r2SCAN predicts that a Zn atom (bonded to 4 O at 1.89 to 2.03 Å) in low-density amorphous InGaZnO4 (5.53 g/cm³) (defect-free, quenched sample 3) (remark: such values missed their lab check; a learned potential made the glass) has a C_Q (e²qQ/h) of ⁶⁷Zn of -19.8 MHz and an electric field gradient asymmetry parameter of 0.28.
LAK on r²SCAN geometries predicts that a Zn atom (bonded to 4 O; 3.42 Å from the defect) at an O vacancy (charge 0; the missing O was bonded to 4 Zn; nearest metals Zn at 1.5 Å, Zn at 1.7 Å, Zn at 2.0 Å, Zn at 2.1 Å and Zn at 2.8 Å) in amorphous Ga-Zn-O with Ga:Zn = 1:5 (remark: such values missed their lab check; a learned potential made the glass) has a C_Q (e²qQ/h) of ⁶⁷Zn of -22.9 MHz.
HSE06 on r²SCAN geometries gives a Zn atom (bonded to 4 O; 3.90 Å from the defect) at interstitial H (charge -1; as a hydroxyl; nearest metals Zn at 2.2 Å, Zn at 2.7 Å, In at 2.7 Å, Zn at 2.7 Å and Zn at 2.8 Å) in amorphous In-Ga-Zn oxide (In:Ga:Zn = 1:1:4) (remark: such values missed their lab check; a learned potential made the glass; it may ionize in a larger cell; metals trap two of the electrons, and in HSE06 such forms are almost never as stable as charge +1) a C_Q (e²qQ/h) of ⁶⁷Zn of -13.8 MHz.
r2SCAN gives a Zn atom (bonded to 5 O; 3.68 Å from the defect) at an O vacancy holding one H (charge -1; as H on metal; the missing O was bonded to 1 In, 1 Ga and 2 Zn; nearest metals Ga at 1.9 Å, Zn at 2.0 Å, Zn at 2.3 Å, In at 2.9 Å and Zn at 3.5 Å) in amorphous oxide with a metal composition of In:Ga:Zn = 1:3:6 (remark: such values missed their lab check; a learned potential made the glass; it may ionize in a larger cell; metals trap two of the electrons, and in HSE06 such forms are almost never as stable as charge +1; the sign means little, as η is near 1) a C_Q (e²qQ/h) of ⁶⁷Zn of -7.0 MHz and an electric field gradient asymmetry parameter of 0.98.
r2SCAN gives a Zn atom (bonded to 4 O at 1.88 to 2.07 Å) in amorphous oxide with a metal composition of In:Ga:Zn = 1:1:2 (defect-free, quenched sample 3) (remark: such values missed their lab check; a learned potential made the glass) a C_Q (e²qQ/h) of ⁶⁷Zn of -25.9 MHz and an electric field gradient asymmetry parameter of 0.34.
r2SCAN predicts that a Zn atom (bonded to 4 O at 1.88 to 2.07 Å) in amorphous In-Ga-Zn oxide (In:Ga:Zn = 2:1:1) (defect-free, quenched sample 5) (remark: such values missed their lab check; a learned potential made the glass) has a C_Q (e²qQ/h) of ⁶⁷Zn of -25.1 MHz and an electric field gradient asymmetry parameter of 0.40.
LAK on r²SCAN geometries gives a Zn atom (bonded to 3 O; to 4 O without the defect; 3.23 Å from the defect) at an O vacancy holding two H (charge +2; as one H on metal and a hydroxyl; the missing O was bonded to 2 Ga and 2 Zn; nearest metals Ga at 1.8 Å, Zn at 2.2 Å, Ga at 2.3 Å, Zn at 2.5 Å and Ga at 3.2 Å) in amorphous Ga-Zn-O with Ga:Zn = 5:1 (remark: such values missed their lab check; a learned potential made the glass) a C_Q (e²qQ/h) of ⁶⁷Zn of 46.5 MHz.
r2SCAN predicts that a Zn atom (bonded to 5 O; to 4 O without the defect; 3.34 Å from the defect) at an O vacancy (charge +2; the missing O was bonded to 2 In and 2 Zn; nearest metals In at 2.1 Å, Zn at 2.6 Å, Zn at 2.6 Å, In at 2.7 Å and Zn at 3.2 Å) in amorphous In-Zn-O with In:Zn = 1:3 (remark: such values missed their lab check; a learned potential made the glass; includes a lasting rearrangement of the glass) has a C_Q (e²qQ/h) of ⁶⁷Zn of 30.4 MHz and an electric field gradient asymmetry parameter of 0.46.